| Crystal | Symmetry | System | Functional | Remark | Result |
|---|---|---|---|---|---|
| a single Ru adatom on Rh(111) with a quarter monolayer of C | - | - | r2SCAN+rVV10 | not checked against measurements; the adatom is metastable, as it's lower once it enters or rearranges the surface; the slab's magnetism may be an artefact; the added element's arrangement is assumed | hopping barrier along the easiest diffusion direction 1.688 eV |
| gas-phase reaction SiMe(NMe2)3 → SiMe(NMe2)2 + NMe2 | - | - | a collision-limit estimate on ωB97M-V//PBE0-D3(BJ) | not checked against measurements | log10 of an upper bound on the high-pressure rate constant in s⁻¹ at 200 °C -25.2; log10 of an upper bound on the high-pressure rate constant in s⁻¹ at 300 °C -17.2; log10 of an upper bound on the high-pressure rate constant in s⁻¹ at 400 °C -11.6 |
| gas-phase reaction SnMe2(OH)2 → SnMe2(OH) + OH | - | - | PBE0-D3(BJ) | - | Sn-O bond length to the leaving ligand in the reactant 1.976 Å; Σ(Wiberg-Mayer bond orders) to the leaving ligand 0.72; relaxed force constant (1/compliance constant) of the scissile bond 310 N/m; Bader fragment charge of the leaving ligand before dissociation -0.67 e; unrelaxed electronic dissociation energy 405 kJ mol⁻¹ |
| the aqueous reaction H3PO4 + Hf(NH2)3(NHHf(NH2)3) → Hf(NH2)4 + P(O)(OH)2(OHf(NH2)3) | - | undissociated molecules at 1 mol/L in pure water, no explicit solvent | ωB97M-V/C-PCM//B3LYP-D4 | checked against only a few measurements | free-energy change ΔG from reactants to products at 25 °C -105.2 kJ mol⁻¹ |
| Mg/Hf co-doped zinc-blende GaN (12.5% Mg and 12.5% Hf, as fractions of cation sites) | - | stress-free, one quasi-random Ga36Mg6Hf6N48 cell | r2SCAN+rVV10 | not checked against measurements | a-axis lattice constant 4.570 Å |
| β-Si3N4 | - | Ge-for-Si substitution adjacent to a N monovacancy, on the N site with 3 Si neighbours at a mean 1.74 Å, net spin 1 μB at charge -2 and 0 μB at charge -3, in a metastable form at charge -3 | r²SCAN | such energies were too low in their lab check | vertical photoionisation energy for electron release from charge state -3 1.78 eV; vertical emission energy for recombination of a valence band hole with the defect in charge state -3 3.21 eV |
| amorphous Al2O3 with 7.2 OH per nm² | - | MoO2Cl2 adsorbed on a full inhibitor layer of pivalic acid (bound by tBuCOOH + OH* → C5H9O2* + H2O; 3.6 per nm²), less one molecule per cell,, 1.11 nm² cell | transition-state theory on rev-vdW-DF2//r2SCAN+rVV10 | not checked against measurements; one patch of a glass that a learned potential made; the slab has a lower form; with estimated vibrations | Ea(molecular desorption, 400 °C) in the Arrhenius rate law 0.76 eV; log10 of the first-order rate constant for molecular desorption in s⁻¹ at 250 °C 9.9; log10 of the first-order rate constant for molecular desorption in s⁻¹ at 400 °C 11.6; log10 of the first-order rate constant for molecular desorption in s⁻¹ at 550 °C 12.6 |
| monoclinic ZrO2 | P21/c | Cu-for-Zr substitution, charge -2, spin 1/2, about C1 symmetry, nucleus: O with 1 Cu at 2.10 Å and 3 Zr at 2.14 to 2.26 Å, 2.1 Å from the atom with the most spin | DD-PBE0 on HSE06 geometries | - | isotropic ¹⁷O hyperfine constant A_iso -41.2 MHz; anisotropic ¹⁷O hyperfine coupling constant b (A∥ = a + 2b) -12.5 MHz; ¹⁷O CQ -1.66 MHz; spin density integrated over the atom's Voronoi cell 0.070 electrons |
| a-InGaZnO4 obtained at a quenching rate of 270 K ps⁻¹ | - | In atom (bonded to 6 O; 3.83 Å from the defect) at an O vacancy holding one H (charge -1; as H on metal; the missing O was bonded to 1 In, 1 Ga and 2 Zn; nearest metals Zn at 1.7 Å, Zn at 1.8 Å, Ga at 1.8 Å, In at 2.6 Å and Zn at 3.3 Å) | r²SCAN | such values missed their lab check, which had only other elements; a learned potential made the glass; it may ionize in a larger cell; metals trap two of the electrons, and in HSE06 such forms are almost never as stable as charge +1 | nuclear quadrupole interaction constant C_Q(¹¹⁵In) -187 MHz; asymmetry parameter of the nuclear quadrupole interaction 0.77 |
| Cu on Hf's site in amorphous Hf41Si11N48 | - | mean over sites | r²SCAN | not checked against measurements; a learned potential made the glass | E_sub with μ_Cu and μ_Hf set to the bulk elements 3.02 eV |
| homogeneous gas reaction in which MoF5 and Si2H6 swap ligands to yield MoHF4 and SiH3SiH2F | - | - | transition-state theory with Eckart tunneling on PBE0-D3(BJ)//ωB97X-D3(BJ) (ωB97X-V for some structures) | not checked against measurements | log₁₀ of the second-order rate constant (cm³ molecule⁻¹ s⁻¹) in the infinite-pressure limit at 100 °C -20.8; log₁₀ of the second-order rate constant (cm³ molecule⁻¹ s⁻¹) in the infinite-pressure limit at 200 °C -19.5; log₁₀ of the second-order rate constant (cm³ molecule⁻¹ s⁻¹) in the infinite-pressure limit at 300 °C -18.6; log₁₀ of the second-order rate constant (cm³ molecule⁻¹ s⁻¹) in the infinite-pressure limit at 400 °C -17.9 |
| amorphous In-Ga-Zn oxide (In:Ga:Zn = 4:1:1) | - | O atom (bonded to 2 In and 1 Ga at 1.80 to 2.14 Å), defect-free, quenched sample 4 | LAK on r2SCAN geometries | such values missed their lab check; a learned potential made the glass | C_Q(¹⁷O) 4.66 MHz |
| zinc-blende Si0.5Ge0.5 | - | interstitial H adjacent to interstitial H, an ordered alloy, charge 0, atom: Ge with 4 Si at 2.39 to 2.40 Å, 4.8 Å from the defect | r²SCAN | - | Ge Bader charge q (ground state) -0.37 e; Bader charge difference Δq of Ge (defective minus pristine crystal) -0.02 e |
| silicon (100)-(2×1) surface with one OH group and one hydrogen atom per dimer and the groups lined up on one side of the row | - | band of the antisymmetric deformation of CH3 bonded to Si (6 modes per cell) at the reacting site after the step O-H* + SiMe3(NMe2) → O-SiMe3* + HNMe2, 1.2 nm² cell | rev-vdW-DF2 | the product may have lower forms | mean harmonic wavenumber weighted by IR intensity 1408 cm-1 |
| clean W(110) surface | - | surface W atom (bonded to 10 W, and to O of the adsorbate; 0.1 Å above the adsorbate-free surface's top heavy atom) beside intact adsorbed EtOH, coverage 0.88 per nm² | r2SCAN+rVV10 | - | smallest bond length d(W–W) 2.75 Å; maximum W–W bond length 3.19 Å; interatomic distance of the W-O bond (substrate to adsorbate) 2.20 Å |
| monoclinic As2Se3 | P21/c | Ge on As's site, on the 4e site with 3 Se neighbours at a mean 2.42 Å | r2SCAN+rVV10 with HSE06 band edges | a charge may not be stable; such peaks were too low in GaN; this method missed its lab check on levels | emission peak energy for radiative electron capture in charge state 0 0.75 eV |
| clean Pt(111) surface | - | reaction [C5H6O2]H* + MoCl5 → [C5H6O2]MoCl4* + HCl at a full inhibitor layer of acetylacetone (enol) (bound by Hacac → C5H7O2* + ½ H2; 2.4 per nm²), 1.67 nm² cell, gas at 10 Pa | transition-state theory on r2SCAN+rVV10 | not checked against measurements; with estimated vibrations | base-10 logarithm of the per-site net rate in s⁻¹ at 250 °C, assuming no competing reactions 1.7; base-10 logarithm of the per-site net rate in s⁻¹ at 400 °C, assuming no competing reactions 1.1; base-10 logarithm of the per-site net rate in s⁻¹ at 550 °C, assuming no competing reactions 0.7 |
| RuCl adsorbed on Al-terminated RuAl(100) | - | - | optB88-vdW//rev-vdW-DF2 | the same calculation in rev-vdW-DF2 missed its lab check | E_form (ref. Ru(s), HCl(g), H2(g)) -0.67 eV |
| F/GaAs(110) (atomic adsorption, surface precovered with one OH per top Ga and one H per top As) | - | coverage 0.74 per nm², reacted: HF (with H from the surface, unbound) | HSE06-D3//r2SCAN+rVV10 | not checked against measurements; the surface is metastable, as it has a lower form; other products may be lower | adsorption energy with surface reaction, referenced to the gas-phase molecule (exothermic negative) -3.49 eV |
| PH3 on the (101) face of low-cristobalite SiO2 bearing 4.9 single silanol groups per nm² | - | coverage 0.61 per nm², intact | HSE06-D3//r2SCAN+rVV10 | the same calculation in r2SCAN+rVV10 missed its lab check | ΔE_ads (negative means binding) -0.40 eV |
| a 5-layer stack of MoS2 in AbA BcB CbC BaB AbA stacking | - | sites lettered from the bottom, anions in capitals | HSE06 on r2SCAN+rVV10 geometries | not checked against measurements | mean on-site electrostatic potential of layer 2 with respect to that of layer 1 (layers labeled from the bottom) -43.8 mV; mean on-site electrostatic potential of layer 3 with respect to that of layer 2 (layers labeled from the bottom) -0.6 mV; mean on-site electrostatic potential of layer 4 with respect to that of layer 3 (layers labeled from the bottom) -51.3 mV; mean on-site electrostatic potential of layer 5 with respect to that of layer 4 (layers labeled from the bottom) -7.5 mV |
| interstitial N2 in amorphous InGaZnO_x (In:Ga:Zn = 1:1:2) | - | at a site beside a void where it rests at charge 0 as an N2 molecule, with N bonded to no metal, and N bonded to no metal, Fermi level at the conduction band minimum, against N2 gas | HISS | a learned potential made the glass; not checked against measurements; without dispersion; one site in one model | defect formation energy, q = 0 0.55 eV |
| HfF4(100) with a single extra HfF4 formula unit | - | reaction Hf* + 4 F* + 2 Sn(acac)2(g) → HfF2(acac)2(g) + 2 SnF(acac)(g) at the added Hf atom (originally bonded to 6 F), 1.52 nm² cell | r2SCAN+rVV10 | this method missed its lab check on which materials etch | net reaction energy per atom removed 1.08 eV |
| hydroxylated bixbyite Y2O3(111), with 3.1 bridging OH per nm² | - | surface Y atom (bonded to 5 O; 1.2 Å below the surface's top heavy atom; one of 3 alike) | HSE06 ΔSCF on r2SCAN+rVV10 geometries | its lab check passed, but had no case like this; less sure for a transition metal in a compound | Y 3d5/2 binding energy shift relative to the substrate peak 0.12 eV |